Simulation summary

Calculations on cubic LiLuPdSn in F-43m, cubic with SG4 (remark: doubtful) yield a one-third of the trace of the high-frequency dielectric tensor of 21.29 and a mean long-wavelength refractive index of 4.614.
With PBEsol, we obtain for tetragonal CaYSn2 in P4/mmm, tetragonal a softest optical mode frequency at q = 0 (negative if unstable) of 83.81 cm⁻¹.
With HLE16, we obtain for rhombohedral Sc3YO6 in R-3, rhombohedral a calculated energy band gap of 4.16 eV.
With PBEsol, we obtain for InSn2 in Pnnm an average volume per atom of 29.4 Å^3/atom.